First-principles data

## La2PmCuS5 (space group Cmc2_1)
HSE06 results
remark: 4f levels left out
calculated minimum vertical gap between the valence and conduction bands: 0.53 eV

## SrPdF4 (space group I4/mcm)
HSE06 results
calculated minimum vertical gap between the valence and conduction bands: 3.61 eV
bandgap calculated with spin–orbit coupling (SOC): 3.58 eV